With HSE, we obtain for substitutional yttrium on the hafnium site adjacent to substitutional carbon on the oxygen site (YHf–CO) in monoclinic hafnium oxide (charge 0, spin 1/2, on the O site with 3 Hf at a mean 2.08 Å, about C1 symmetry, nucleus: O with 3 Hf at 2.06 to 2.09 Å, 2.76 Å from the atom with the most spin) an isotropic ¹⁷O hyperfine constant A_iso of -12.9 MHz, a uniaxial hyperfine constant b of the oxygen-17 nucleus (A∥ = a + 2b) of -4.55 MHz, a quadrupolar coupling constant χ of oxygen-17 of -0.95 MHz, an EFG asymmetry parameter η of 0.77, a local spin population from Voronoi analysis of 0.029 electrons and a s contribution to the site's PAW-sphere spin magnetisation of 0.002 electrons.